1. Li3 Ni2 O6 Sb1 in C2/m, monoclinic, neutral Li-on-Ni antisite (LiNi), 36 atoms per supercell, pure elements as reference: HSE06 (remark: doubtful: it includes the strain energy of another functional's geometry) energy of formation 0.30 eV
2. Mg6 Y2 Zr1 in P6/mmm, hexagonal, neutral Zr-on-Y antisite (ZrY), 27 atoms per supercell, pure elements as reference: PET-OMat-S (machine-learned potential) energy of formation 0.64 eV